Relaxed structures from a DFT study of Sr on Si's site in SiC (P63mc)

They can include metastable forms and reference structures, such as a clean host or a free molecule. Learned potentials proposed many of the starting structures, and made any amorphous part.

A periodic cell (C92Si91Sr, charge +1, atomic moments summing to 1.9 μB), relaxed in r2SCAN:
184
Lattice="1.5389 7.9964 10.0772 10.7724 7.9964 0 -9.2335 10.6619 0" pbc="T T T"
Si -1.588 2.741 0.003
Si 1.584 2.75 0.008
Si -0.001 5.339 0.007
Si 6.152 5.332 0.001
Si -3.09 5.364 0.007
Si 3.09 5.364 0.01
Si -4.616 7.999 0.003
Si -1.538 7.993 0.01
Si 1.526 7.996 0.009
Si 4.581 7.999 0.011
Si 7.607 8 0.002
Si -3.047 10.647 0.011
Si -6.062 10.663 0.009
Si 0.008 10.654 0.009
Si 3.075 10.656 0.009
Si 6.147 10.665 0.003
Si -4.604 13.337 0.004
Si -1.556 13.298 0.008
Si 1.541 13.309 0.003
Si 4.637 13.301 0.008
Si -0.045 15.913 0.005
Si 3.121 15.914 0.006
C 1.54 2.669 1.895
C -0.002 5.333 1.896
C 3.081 5.339 1.897
C -4.62 7.998 1.891
C -1.54 7.994 1.898
C 1.536 7.996 1.897
C 4.609 7.995 1.898
C 7.693 7.995 1.891
C -6.153 10.662 1.896
C -3.072 10.657 1.896
C 0.004 10.66 1.897
C 3.075 10.66 1.897
C 6.156 10.659 1.891
C 9.232 10.664 1.893
C -4.616 13.325 1.892
C -1.543 13.322 1.893
C 1.539 13.33 1.889
C 4.621 13.323 1.893
C 7.689 13.332 1.892
C -3.076 15.992 1.887
C -0.001 15.991 1.893
C 3.079 15.992 1.894
C 1.539 18.659 2.328
Si -1.547 4.453 2.524
Si 1.542 4.455 2.527
Si -3.082 7.109 2.523
Si 0.001 7.112 2.531
Si 3.07 7.113 2.535
Si 6.146 7.103 2.523
Si -4.605 9.77 2.531
Si -1.534 9.771 2.527
Si 1.539 9.769 2.531
Si 4.615 9.773 2.523
Si 7.69 9.774 2.528
Si -6.152 12.442 2.531
Si -3.077 12.433 2.527
Si 0.001 12.438 2.52
Si 3.078 12.439 2.52
Si 6.155 12.435 2.526
Si -4.614 15.103 2.519
Si -1.545 15.095 2.526
Si 1.539 15.1 2.529
Si 4.624 15.096 2.528
Si 10.771 9.834 2.593
Si -0.051 17.74 2.591
Si 3.129 17.741 2.595
C 1.541 4.446 4.416
C 0.001 7.109 4.43
C 3.073 7.112 4.432
C -4.612 9.774 4.423
C -1.537 9.772 4.416
C 1.539 9.77 4.43
C 4.617 9.774 4.414
C 7.694 9.77 4.421
C -6.156 12.438 4.425
C -3.076 12.435 4.419
C 0.002 12.447 4.409
C 3.077 12.447 4.409
C 6.153 12.435 4.419
C 9.222 12.438 4.412
C -4.609 15.1 4.408
C -1.539 15.101 4.417
C 1.539 15.108 4.422
C 4.616 15.102 4.418
C 7.685 15.102 4.411
C -3.076 17.765 4.41
C -0.021 17.756 4.471
C 3.101 17.758 4.474
C 1.539 20.462 4.473
Si -0.011 5.324 5.028
Si -1.552 7.992 5.027
Si 4.625 7.994 5.026
Si -3.073 10.661 5.045
Si -0.002 10.673 5.026
Si 3.079 10.675 5.024
Si 6.153 10.661 5.044
Si -4.611 13.325 5.042
Si -1.539 13.326 5.04
Si 1.539 13.33 5.042
Si 4.616 13.328 5.04
Si 7.686 13.328 5.042
Si -6.143 15.987 5.027
Si -3.075 15.99 5.04
Si 6.152 15.992 5.043
Si 1.537 7.997 5.07
Si 9.219 10.67 5.061
Si -0.005 15.978 5.064
Si 3.082 15.979 5.064
Si -1.552 18.659 5.06
Si 1.54 18.658 5.058
Si 4.633 18.662 5.066
Si 3.089 21.336 5.062
C -3.074 10.66 6.933
C -0.003 10.689 6.901
C 3.082 10.691 6.901
C 6.154 10.662 6.934
C -4.609 13.321 6.928
C -1.54 13.334 6.927
C 1.54 13.33 6.931
C 4.618 13.335 6.927
C 7.689 13.326 6.931
C 10.75 13.309 6.903
C -6.133 15.976 6.902
C -3.076 15.993 6.928
C 0 15.986 6.944
C 3.074 15.988 6.944
C 6.146 15.996 6.928
C 9.209 15.982 6.902
C -4.591 18.651 6.901
C -1.536 18.655 6.939
C 1.542 18.657 6.943
C 4.623 18.66 6.946
C -0.01 21.318 6.94
C 3.083 21.326 6.944
C 1.539 7.997 7.023
Si -0.071 8.926 7.517
Si 3.148 8.928 7.508
Si 1.539 11.555 7.548
Si 9.229 14.214 7.547
Si -7.695 16.8 7.512
Si -4.613 16.882 7.546
Si -1.544 11.565 7.558
Si 4.624 11.566 7.556
Si 7.69 11.551 7.566
Si -3.077 14.219 7.559
Si 0 14.212 7.566
Si 3.079 14.214 7.567
Si 6.154 14.223 7.559
Si -1.539 16.878 7.565
Si 1.537 16.879 7.57
Si 4.61 16.88 7.567
Si 7.68 16.88 7.558
Si -3.064 19.548 7.561
Si 0.002 19.54 7.567
Si 3.081 19.545 7.57
Si 6.163 19.544 7.567
Si 1.53 22.198 7.56
Si 4.631 22.2 7.56
C 3.465 9.111 9.317
C 10.398 17.098 9.321
C 3.077 24.438 9.32
C 9.239 14.219 9.448
C -4.623 16.889 9.449
C 1.538 11.548 9.451
C -1.576 11.608 9.454
C 4.653 11.606 9.454
C -3.086 14.229 9.454
C 0 14.217 9.46
C 3.077 14.217 9.462
C 6.161 14.231 9.455
C -1.538 16.874 9.46
C 1.532 16.878 9.463
C 4.594 16.88 9.46
C 7.629 16.885 9.455
C 0.011 19.529 9.46
C 3.081 19.536 9.461
C 6.155 19.534 9.459
C -3.011 19.552 9.458
C -1.534 22.215 9.459
C 1.512 22.152 9.454
C 4.647 22.154 9.454
Sr 1.548 7.998 10.027

A periodic cell (C48Si47Sr, charge -1, atomic moments summing to 0.6 μB), relaxed in r2SCAN:
96
Lattice="0 0 10.0772 9.2335 5.3309 0 0 10.6619 0" pbc="T T T"
Si 3.086 5.334 0.012
Si 1.598 7.908 0.002
Si 6.15 10.666 0.01
Si 7.642 13.235 0.003
C 1.539 2.673 1.89
C 4.618 2.676 1.884
C 0 5.335 1.882
C 3.077 5.341 1.893
C 6.158 5.34 1.889
C 1.539 8.009 1.887
C 4.617 8.006 1.883
C 7.697 8.006 1.889
C 3.076 10.671 1.889
C 6.156 10.671 1.893
C 7.697 13.339 1.888
C 0.001 0.015 2.247
Si 3.072 1.785 2.517
Si 1.538 4.446 2.515
Si 4.618 4.45 2.515
Si 0 7.112 2.514
Si 3.083 7.114 2.517
Si 6.16 7.116 2.516
Si 4.614 9.781 2.515
Si 7.692 9.778 2.516
Si 6.148 12.445 2.517
Si 7.698 4.462 2.584
Si 9.232 7.112 2.575
Si 1.534 9.794 2.583
C 3.072 1.779 4.415
C 4.607 4.44 4.404
C 1.538 4.459 4.404
C 0 7.117 4.408
C 3.092 7.105 4.403
C 6.161 7.11 4.414
C 4.625 9.77 4.404
C 7.694 9.791 4.405
C 6.14 12.436 4.403
C 7.659 4.425 4.473
C 9.232 7.153 4.474
C 1.574 9.757 4.473
Si 0 0.005 5.046
Si 1.539 2.691 5.046
Si 4.609 2.667 5.038
Si 0.001 5.339 5.033
Si 3.079 5.332 5.031
Si 6.136 5.327 5.045
Si 1.562 7.985 5.032
Si 4.626 7.998 5.037
Si 7.694 8.022 5.045
Si 3.098 10.658 5.047
Si 6.154 10.664 5.031
Si 7.673 13.316 5.031
C 1.546 2.697 6.908
C 4.614 2.666 6.928
C 0 5.332 6.923
C 3.08 5.329 6.915
C 6.125 5.327 6.909
C 1.567 7.965 6.896
C 4.619 7.997 6.927
C 7.686 8.029 6.907
C 3.107 10.657 6.911
C 6.152 10.661 6.915
C 7.667 13.295 6.897
C -0.001 10.654 6.998
Si 6.156 3.559 7.545
Si 7.625 6.265 7.55
Si 0.001 8.8 7.469
Si 3.081 8.889 7.546
Si 1.609 0.932 7.555
Si 0.001 3.551 7.553
Si 3.084 3.562 7.569
Si 1.549 6.201 7.552
Si 4.607 6.223 7.566
Si 6.152 8.894 7.568
Si 7.687 11.53 7.553
Si 4.627 11.555 7.567
C 1.857 1.085 9.326
C 7.367 6.428 9.323
C 0.006 8.343 9.267
C 0.002 3.545 9.448
C 6.179 3.576 9.444
C 1.557 6.157 9.448
C 3.064 8.903 9.445
C 7.681 11.483 9.45
C 3.12 3.61 9.461
C 4.554 6.244 9.458
C 6.118 8.946 9.459
C 4.682 11.577 9.46
Sr 9.22 15.849 9.977
Si 1.587 2.692 10.06
Si 4.624 2.684 10.072
Si -0.001 5.306 10.072
Si 6.103 5.381 10.062
Si 4.61 8.016 10.07
Si 7.649 8.034 10.061
Si 3.128 10.715 10.06

A periodic cell (C48Si47Sr, charge +2, net moment 4 μB), relaxed in HSE06 with forces of up to 0.15 eV/Å left:
96
Lattice="0 0 10.0772 9.2335 5.3309 0 0 10.6619 0" pbc="T T T"
Si 4.622 2.668 -0.001
Si 1.579 2.758 0.014
Si 3.079 5.332 0.01
Si 6.057 5.318 0.014
Si 1.598 7.92 0.015
Si 7.658 8.088 0.015
Si 3.177 10.651 0.014
Si 6.156 10.663 0.01
Si 7.633 13.249 0.014
C 1.537 2.67 1.892
C 4.611 2.663 1.881
C 0 5.338 1.88
C 3.077 5.333 1.886
C 6.152 5.328 1.892
C 1.541 7.998 1.893
C 4.621 7.994 1.88
C 7.696 7.999 1.893
C 3.079 10.659 1.893
C 6.155 10.661 1.886
C 7.689 13.328 1.892
C 9.231 5.331 2.321
Si 3.077 1.778 2.524
Si 4.602 4.433 2.522
Si 1.536 4.459 2.522
Si 3.09 7.103 2.522
Si 6.153 7.108 2.523
Si 4.627 9.764 2.522
Si 7.696 9.788 2.522
Si 6.139 12.432 2.522
Si 9.231 12.438 2.523
Si -0.001 1.839 2.595
Si 7.638 4.411 2.595
Si 1.59 9.743 2.595
C 3.075 1.776 4.41
C 4.604 4.435 4.402
C 1.537 4.457 4.403
C 3.089 7.104 4.403
C 6.158 7.106 4.41
C 4.627 9.766 4.402
C 7.696 9.787 4.403
C 6.142 12.433 4.402
C 9.232 12.443 4.41
C 0 1.801 4.477
C 7.673 4.432 4.477
C 1.558 9.763 4.477
Si 1.554 2.694 5.032
Si 4.613 2.664 5.033
Si 0 5.336 5.033
Si 3.078 5.333 5.03
Si 6.124 5.33 5.032
Si 1.554 7.971 5.032
Si 4.621 7.995 5.033
Si 7.68 8.024 5.033
Si 3.109 10.661 5.032
Si 6.156 10.662 5.029
Si 7.677 13.302 5.032
Si -0.001 0.001 5.062
C 1.547 2.695 6.901
C 4.616 2.665 6.922
C 0 5.332 6.922
C 3.077 5.332 6.914
C 6.127 5.324 6.902
C 1.559 7.977 6.902
C 4.617 7.997 6.922
C 7.688 8.025 6.903
C 3.107 10.655 6.902
C 6.156 10.662 6.914
C 7.673 13.307 6.901
C 0.001 0.001 7.029
Si 1.612 0.932 7.486
Si 0.002 3.558 7.539
Si 3.09 3.567 7.544
Si 6.153 3.553 7.537
Si 1.544 6.206 7.544
Si 4.601 6.224 7.543
Si 7.624 6.261 7.486
Si -0.001 8.803 7.486
Si 3.081 8.884 7.539
Si 6.146 8.898 7.543
Si 7.691 11.536 7.543
Si 4.634 11.554 7.544
C 1.932 1.116 9.312
C 7.305 6.445 9.313
C 9.232 13.768 9.312
C 0.001 3.543 9.443
C 3.117 3.59 9.443
C 6.166 3.561 9.441
C 1.553 6.173 9.443
C 4.57 6.238 9.442
C 3.068 8.892 9.442
C 6.121 8.921 9.442
C 7.686 11.502 9.442
C 4.667 11.566 9.443
Sr 0.006 0.004 10.023
Si 0.001 5.326 10.076
Si 4.611 8.002 10.076

A periodic cell (C48Si47Sr, charge +1, net moment 3 μB), relaxed in HSE06:
96
Lattice="0 0 10.0772 9.2335 5.3309 0 0 10.6619 0" pbc="T T T"
Si 1.582 2.748 0.005
Si 3.078 5.333 0.009
Si 1.58 7.922 0
Si 7.649 8.07 -0.001
Si 3.169 10.658 0.006
Si 6.155 10.662 0.009
C 1.537 2.668 1.891
C 4.615 2.666 1.88
C 3.076 5.331 1.889
C 6.153 5.329 1.888
C 1.54 7.996 1.888
C 4.618 7.995 1.88
C 7.694 8 1.888
C 3.077 10.662 1.891
C 6.152 10.662 1.889
C 9.231 10.665 1.879
C 7.691 13.326 1.888
C 9.232 5.331 2.317
Si 3.079 1.78 2.52
Si 4.606 4.437 2.519
Si 1.535 4.456 2.52
Si 3.086 7.103 2.519
Si 6.152 7.109 2.519
Si 4.624 9.766 2.52
Si 7.692 9.785 2.519
Si 6.144 12.434 2.519
Si 9.232 12.436 2.52
Si 7.643 4.413 2.588
Si 9.229 7.164 2.589
Si 1.584 9.744 2.59
C 3.073 1.776 4.41
C 4.607 4.436 4.403
C 1.537 4.456 4.403
C -0.001 7.113 4.41
C 3.089 7.104 4.403
C 6.159 7.106 4.409
C 4.626 9.767 4.403
C 7.695 9.786 4.403
C 6.144 12.435 4.403
C 0 1.804 4.473
C 7.671 4.429 4.472
C 1.561 9.761 4.473
Si 1.55 2.692 5.035
Si 4.613 2.665 5.034
Si 3.078 5.332 5.03
Si 6.129 5.33 5.037
Si 1.554 7.975 5.036
Si 4.622 7.994 5.034
Si 7.683 8.022 5.037
Si 3.106 10.66 5.034
Si 6.156 10.663 5.03
Si 9.232 10.668 5.034
Si 7.679 13.305 5.037
Si -0.001 0.001 5.062
C 1.546 2.695 6.904
C 4.614 2.665 6.922
C 0 5.335 6.923
C 3.078 5.331 6.913
C 6.128 5.323 6.905
C 1.561 7.978 6.904
C 4.619 7.996 6.923
C 7.689 8.026 6.905
C 3.106 10.654 6.903
C 6.155 10.663 6.914
C 7.674 13.308 6.905
C -0.001 0.001 7.015
Si 1.607 0.928 7.494
Si 0 3.56 7.544
Si 6.154 3.553 7.544
Si 7.625 6.261 7.509
Si 0.001 8.805 7.508
Si 3.082 8.883 7.544
Si 3.088 3.566 7.55
Si 1.545 6.208 7.552
Si 4.603 6.223 7.553
Si 6.148 8.897 7.552
Si 7.69 11.537 7.553
Si 4.632 11.554 7.55
C 1.927 1.113 9.31
C 7.326 6.437 9.317
C 0.005 8.456 9.316
C 3.116 3.592 9.447
C 6.169 3.562 9.444
C 1.556 6.167 9.446
C 4.557 6.232 9.448
C 3.069 8.89 9.444
C 6.116 8.929 9.447
C 9.232 8.875 9.445
C 7.675 11.494 9.448
C 4.665 11.565 9.447
Sr 0.013 0.006 10.013
Si 4.625 2.671 10.072
Si 6.071 5.336 10.075
Si 4.61 7.998 10.071
Si 9.231 10.656 10.07
Si 7.656 13.252 10.076

A periodic cell (C48Si47Sr, net moment 2 μB), relaxed in HSE06 with forces of up to 0.17 eV/Å left:
96
Lattice="0 0 10.0772 9.2335 5.3309 0 0 10.6619 0" pbc="T T T"
Si 1.583 2.747 0.018
Si 4.63 2.675 0.001
Si 3.076 5.333 0.018
Si 6.076 5.346 0.007
Si 1.574 7.919 0.009
Si 4.607 8 -0.001
Si 7.643 8.063 0.007
Si 3.17 10.66 0.018
Si 6.154 10.663 0.018
Si 9.229 10.652 0
Si 7.662 13.252 0.01
C 1.537 2.666 1.898
C 4.618 2.668 1.885
C 3.075 5.331 1.897
C 6.156 5.331 1.895
C 1.537 7.999 1.895
C 4.614 7.995 1.885
C 7.695 7.996 1.894
C 3.076 10.661 1.898
C 6.153 10.662 1.898
C 9.23 10.662 1.885
C 7.693 13.33 1.896
C 9.231 5.331 2.186
Si 3.078 1.778 2.52
Si 1.533 4.448 2.523
Si 4.614 4.441 2.521
Si 3.077 7.109 2.521
Si 6.154 7.108 2.52
Si 4.617 9.768 2.523
Si 7.693 9.774 2.521
Si 6.152 12.44 2.522
Si 9.231 12.439 2.521
Si 7.703 4.45 2.575
Si 9.229 7.095 2.574
Si 1.524 9.779 2.575
C 3.073 1.775 4.414
C 4.604 4.436 4.407
C 1.537 4.459 4.408
C 3.089 7.102 4.407
C 6.159 7.106 4.414
C 4.629 9.765 4.408
C 7.694 9.787 4.407
C 6.143 12.434 4.408
C 9.232 12.444 4.415
C 0 1.814 4.469
C 7.66 4.424 4.47
C 1.57 9.756 4.469
Si 1.542 2.69 5.032
Si 4.612 2.664 5.035
Si 3.078 5.332 5.033
Si 6.134 5.324 5.038
Si 9.231 5.331 5.03
Si 1.556 7.983 5.036
Si 4.623 7.992 5.037
Si 7.691 8.019 5.036
Si 3.1 10.653 5.032
Si 6.156 10.663 5.033
Si 9.232 10.67 5.036
Si 7.676 13.315 5.037
C 1.55 2.699 6.904
C 4.615 2.665 6.927
C -0.001 5.332 6.928
C 3.078 5.331 6.918
C 6.123 5.324 6.907
C 1.564 7.971 6.905
C 4.617 7.996 6.928
C 7.685 8.032 6.905
C 3.112 10.655 6.904
C 6.154 10.663 6.918
C 7.67 13.303 6.908
C 9.232 5.331 7.008
Si 1.612 0.931 7.486
Si 0 3.555 7.548
Si 6.156 3.555 7.549
Si 7.616 6.268 7.512
Si 0.002 8.795 7.506
Si 3.079 8.885 7.548
Si 3.09 3.567 7.557
Si 1.545 6.206 7.559
Si 4.604 6.222 7.56
Si 6.147 8.897 7.561
Si 7.69 11.537 7.559
Si 4.633 11.555 7.557
C 1.954 1.128 9.303
C 7.312 6.448 9.314
C 0.006 8.431 9.311
C 6.173 3.566 9.449
C 3.065 8.891 9.448
C 9.231 8.871 9.448
C 3.119 3.593 9.454
C 1.556 6.162 9.452
C 4.551 6.232 9.454
C 6.113 8.935 9.453
C 7.673 11.49 9.453
C 4.668 11.569 9.453
Sr 0.021 10.668 9.882

A periodic cell (C48Si47Sr, charge -1, net moment 1 μB), relaxed in HSE06:
96
Lattice="0 0 10.0772 9.2335 5.3309 0 0 10.6619 0" pbc="T T T"
Si 3.084 5.322 0.015
Si 6.149 10.673 0.015
C 1.543 2.667 1.891
C 4.624 2.671 1.885
C 0.006 5.332 1.883
C 3.083 5.334 1.898
C 6.165 5.337 1.888
C 1.545 8.002 1.89
C 4.62 8.003 1.883
C 7.702 8 1.89
C 3.081 10.666 1.89
C 6.16 10.666 1.898
C 7.704 13.333 1.889
C 0.006 0.004 2.226
Si 3.077 1.778 2.517
Si 1.542 4.44 2.518
Si 4.621 4.443 2.518
Si 0.007 7.11 2.516
Si 3.084 7.112 2.517
Si 6.16 7.115 2.516
Si 4.616 9.779 2.518
Si 7.7 9.778 2.517
Si 6.157 12.444 2.518
Si 0.009 1.771 2.575
Si 7.707 4.451 2.584
Si 1.537 9.786 2.575
C 3.076 1.777 4.415
C 4.607 4.438 4.405
C 1.541 4.456 4.408
C 0.004 7.115 4.411
C 3.095 7.103 4.405
C 6.163 7.109 4.411
C 4.629 9.77 4.407
C 7.698 9.792 4.404
C 6.146 12.435 4.405
C 0 1.82 4.473
C 7.659 4.423 4.471
C 1.575 9.754 4.472
Si 0.001 0.001 5.039
Si 1.544 2.686 5.046
Si 4.612 2.664 5.037
Si 0.005 5.341 5.036
Si 3.079 5.332 5.034
Si 6.136 5.325 5.038
Si 1.563 7.985 5.037
Si 4.627 7.997 5.036
Si 7.695 8.024 5.037
Si 3.098 10.657 5.046
Si 6.157 10.664 5.034
Si 7.679 13.314 5.038
C 1.548 2.693 6.911
C 4.617 2.667 6.928
C 0.002 5.334 6.926
C 3.079 5.327 6.918
C 6.118 5.325 6.903
C 1.57 7.97 6.901
C 4.62 7.998 6.926
C 7.686 8.038 6.901
C 3.106 10.657 6.911
C 6.153 10.667 6.918
C 7.671 13.3 6.903
C 9.225 5.328 6.996
Si 6.159 3.557 7.547
Si 7.619 6.27 7.504
Si 0.006 8.797 7.503
Si 1.603 0.926 7.558
Si 0.005 3.554 7.551
Si 3.085 3.558 7.57
Si 1.548 6.207 7.562
Si 4.602 6.225 7.56
Si 3.08 8.89 7.551
Si 6.149 8.9 7.562
Si 7.692 11.536 7.56
Si 4.624 11.556 7.57
C 1.833 1.059 9.336
C 7.282 6.485 9.29
C 0.024 8.396 9.29
C 0.006 3.541 9.447
C 6.187 3.573 9.446
C 3.07 8.898 9.447
C 3.125 3.597 9.461
C 1.57 6.152 9.454
C 4.549 6.241 9.453
C 6.111 8.949 9.454
C 7.68 11.482 9.454
C 4.677 11.571 9.461
Sr 9.107 15.917 9.939
Si 1.592 2.679 10.062
Si 4.63 2.675 10.073
Si 0.008 5.312 10.071
Si 6.07 5.361 10.072
Si 1.585 7.915 10.073
Si 4.605 8.014 10.071
Si 7.644 8.078 10.072
Si 3.116 10.703 10.061
Si 7.677 13.239 10.072

A periodic cell (C48Si47Sr, charge -2), relaxed in HSE06:
96
Lattice="0 0 10.0772 9.2335 5.3309 0 0 10.6619 0" pbc="T T T"
Si 3.078 5.332 0.009
Si 6.156 10.664 0.009
C 1.536 2.663 1.884
C 4.619 2.667 1.882
C -0.001 5.33 1.882
C 3.077 5.332 1.893
C 6.159 5.33 1.883
C 1.539 8.001 1.883
C 4.615 7.997 1.882
C 7.697 7.994 1.882
C 3.074 10.662 1.884
C 6.156 10.662 1.893
C 7.697 13.331 1.883
C 0.001 0.001 2.305
Si 3.073 1.776 2.512
Si 1.537 4.442 2.511
Si 4.617 4.443 2.511
Si 0 7.113 2.512
Si 3.076 7.109 2.512
Si 6.158 7.106 2.512
Si 4.615 9.774 2.511
Si 7.694 9.772 2.511
Si 6.156 12.44 2.511
Si -0.001 1.774 2.588
Si 7.697 4.444 2.588
Si 1.536 9.776 2.587
C 3.071 1.775 4.411
C 4.604 4.435 4.402
C 1.537 4.457 4.402
C 0 7.115 4.411
C 3.09 7.102 4.403
C 6.16 7.105 4.411
C 4.628 9.766 4.402
C 7.694 9.788 4.402
C 6.143 12.433 4.402
C 7.652 4.418 4.476
C 9.232 7.157 4.477
C 1.581 9.75 4.477
Si 0 0.001 5.041
Si 1.539 2.691 5.046
Si 4.61 2.662 5.038
Si -0.001 5.34 5.037
Si 3.078 5.332 5.032
Si 6.134 5.319 5.046
Si 1.56 7.985 5.047
Si 4.624 7.993 5.038
Si 7.693 8.022 5.046
Si 3.1 10.651 5.047
Si 6.156 10.663 5.033
Si 7.674 13.315 5.046
C 1.548 2.7 6.903
C 4.614 2.665 6.927
C -0.001 5.334 6.926
C 3.077 5.332 6.915
C 6.12 5.323 6.902
C 1.563 7.971 6.904
C 4.619 7.995 6.926
C 7.683 8.032 6.903
C 3.112 10.654 6.904
C 6.156 10.663 6.916
C 7.67 13.303 6.903
C 9.232 5.331 6.979
Si 1.605 0.927 7.541
Si -0.001 3.55 7.549
Si 6.16 3.557 7.549
Si 7.627 6.26 7.539
Si 0.001 8.809 7.541
Si 3.075 8.887 7.549
Si 3.084 3.562 7.569
Si 1.543 6.211 7.569
Si 4.608 6.221 7.569
Si 6.15 8.894 7.569
Si 7.692 11.543 7.569
Si 4.627 11.553 7.569
C 1.907 1.101 9.293
C 7.323 6.437 9.291
C 0.003 8.462 9.295
C -0.001 3.535 9.445
C 6.176 3.567 9.445
C 3.062 8.895 9.445
C 3.131 3.609 9.46
C 1.563 6.147 9.46
C 4.543 6.237 9.46
C 6.104 8.944 9.46
C 7.675 11.481 9.46
C 4.691 11.57 9.46
Si 1.602 2.695 10.047
Sr 9.23 5.333 10.039
Si 6.097 5.372 10.046
Si 1.536 7.928 10.047
Si 7.631 8.03 10.046
Si 3.134 10.702 10.047
Si 7.702 13.26 10.047
Si 4.634 2.677 10.066
Si -0.001 5.311 10.066
Si 4.598 8.007 10.066

A periodic cell (C48Si47Sr, charge -1, net moment 1 μB), relaxed in HSE06 with forces of up to 0.10 eV/Å left:
96
Lattice="0 0 10.0772 9.2335 5.3309 0 0 10.6619 0" pbc="T T T"
Si 1.586 2.764 0.006
Si 3.069 5.331 0.013
Si 3.185 10.653 0.006
Si 6.151 10.656 0.013
C 1.528 2.655 1.891
C 4.612 2.664 1.884
C 3.068 5.324 1.896
C 6.148 5.327 1.89
C 1.529 7.993 1.888
C 4.605 7.991 1.885
C 7.687 7.992 1.888
C 3.063 10.658 1.891
C 6.143 10.658 1.896
C 9.223 10.656 1.885
C 7.686 13.325 1.89
C 9.22 5.325 2.249
Si 3.073 1.775 2.517
Si 1.526 4.443 2.519
Si 4.611 4.441 2.517
Si 3.067 7.104 2.516
Si 6.149 7.1 2.517
Si 4.61 9.763 2.519
Si 7.684 9.768 2.516
Si 6.15 12.437 2.517
Si 9.222 12.439 2.517
Si 7.688 4.44 2.578
Si 9.214 7.095 2.587
Si 1.517 9.764 2.587
C 3.068 1.772 4.412
C 4.6 4.434 4.406
C 1.532 4.456 4.405
C 3.083 7.1 4.406
C 6.154 7.104 4.415
C 4.624 9.762 4.405
C 7.689 9.784 4.405
C 6.139 12.43 4.405
C 9.227 12.442 4.415
C 7.652 4.419 4.475
C 9.227 7.149 4.476
C 1.57 9.749 4.476
Si 1.536 2.69 5.034
Si 4.609 2.662 5.033
Si 3.074 5.331 5.032
Si 6.131 5.32 5.045
Si 9.228 5.329 5.038
Si 1.551 7.979 5.047
Si 4.618 7.988 5.038
Si 7.685 8.018 5.046
Si 3.097 10.649 5.034
Si 6.153 10.66 5.032
Si 9.227 10.669 5.038
Si 7.672 13.314 5.045
C 1.55 2.707 6.901
C 4.616 2.666 6.923
C 3.076 5.334 6.917
C 6.122 5.322 6.907
C 1.556 7.972 6.91
C 4.616 7.994 6.928
C 7.681 8.026 6.909
C 3.118 10.652 6.901
C 6.157 10.66 6.917
C 9.23 10.664 6.928
C 7.67 13.305 6.907
C 0.002 0.002 6.995
Si 1.608 0.929 7.461
Si 3.074 8.878 7.547
Si 9.225 8.885 7.547
Si 3.092 3.57 7.553
Si 6.16 3.557 7.553
Si 1.539 6.209 7.569
Si 4.608 6.22 7.57
Si 7.62 6.259 7.55
Si 6.147 8.891 7.569
Si 7.69 11.544 7.57
Si 4.637 11.555 7.552
Si 9.23 14.134 7.551
C 2.009 1.16 9.265
C 7.358 6.404 9.322
C 9.224 13.836 9.323
C 3.126 3.592 9.449
C 6.168 3.562 9.447
C 3.05 8.886 9.446
C 9.221 8.861 9.445
C 4.672 11.574 9.449
C 1.552 6.145 9.46
C 4.543 6.223 9.462
C 6.097 8.935 9.46
C 7.661 11.486 9.461
Sr 0.118 0.071 9.977
Si 4.641 2.68 10.075
Si 6.102 5.359 10.06
Si 1.52 7.921 10.06
Si 4.595 7.992 10.071
Si 7.619 8.02 10.059
Si 9.218 10.647 10.072
Si 7.692 13.269 10.06

A periodic cell (C48Si47Sr, charge +2, net moment 4 μB), relaxed in DD-RSH-CAM with forces of up to 0.16 eV/Å left:
96
Lattice="0 0 10.0772 9.2335 5.3309 0 0 10.6619 0" pbc="T T T"
Si 4.621 2.668 0
Si 1.579 2.758 0.014
Si 0.002 5.326 -0.001
Si 3.079 5.332 0.01
Si 6.057 5.318 0.014
Si 1.598 7.921 0.014
Si 7.658 8.088 0.015
Si 3.176 10.652 0.014
Si 6.157 10.663 0.01
Si 7.634 13.249 0.014
C 1.537 2.67 1.892
C 4.611 2.663 1.881
C 0 5.338 1.881
C 3.077 5.333 1.886
C 6.152 5.328 1.892
C 1.541 7.998 1.893
C 4.621 7.994 1.88
C 7.696 7.999 1.893
C 3.079 10.66 1.893
C 6.155 10.661 1.887
C 7.689 13.327 1.892
C 9.231 5.331 2.318
Si 3.077 1.778 2.524
Si 4.602 4.433 2.522
Si 1.536 4.459 2.522
Si 3.089 7.103 2.522
Si 6.152 7.108 2.524
Si 4.627 9.764 2.522
Si 7.696 9.788 2.522
Si 6.139 12.432 2.522
Si 9.23 12.438 2.523
Si 7.638 4.411 2.595
Si 9.232 7.17 2.595
Si 1.59 9.743 2.595
C 3.074 1.776 4.411
C 4.604 4.435 4.403
C 1.537 4.457 4.403
C 3.089 7.104 4.403
C 6.158 7.106 4.411
C 4.627 9.765 4.403
C 7.696 9.787 4.403
C 6.142 12.433 4.403
C 9.232 12.444 4.411
C 0 1.801 4.477
C 7.673 4.431 4.477
C 1.558 9.763 4.477
Si 1.554 2.694 5.032
Si 4.613 2.664 5.033
Si 0 5.337 5.033
Si 3.078 5.333 5.03
Si 6.124 5.33 5.032
Si 1.555 7.971 5.032
Si 4.621 7.995 5.033
Si 7.68 8.024 5.033
Si 3.109 10.661 5.032
Si 6.156 10.662 5.029
Si 7.676 13.302 5.032
Si -0.001 0.001 5.059
C 1.547 2.695 6.901
C 4.615 2.665 6.923
C 0 5.332 6.922
C 3.077 5.332 6.914
C 6.127 5.324 6.902
C 1.559 7.977 6.902
C 4.617 7.997 6.922
C 7.688 8.025 6.903
C 3.107 10.655 6.902
C 6.156 10.662 6.914
C 7.673 13.307 6.901
C 0.001 0.001 7.027
Si 1.612 0.931 7.486
Si 0.002 3.558 7.539
Si 3.09 3.567 7.545
Si 6.153 3.553 7.537
Si 1.544 6.206 7.544
Si 4.601 6.225 7.543
Si 7.624 6.261 7.486
Si -0.001 8.804 7.486
Si 3.081 8.884 7.539
Si 6.146 8.897 7.544
Si 7.691 11.536 7.543
Si 4.634 11.554 7.545
C 1.931 1.116 9.312
C 7.306 6.444 9.313
C 9.232 13.769 9.312
C 0.001 3.543 9.443
C 3.118 3.59 9.444
C 6.166 3.561 9.441
C 1.554 6.173 9.443
C 4.569 6.238 9.442
C 3.068 8.892 9.442
C 6.121 8.922 9.443
C 7.686 11.501 9.442
C 4.667 11.566 9.444
Sr 0.006 0.004 10.022
Si 4.611 8.002 10.076
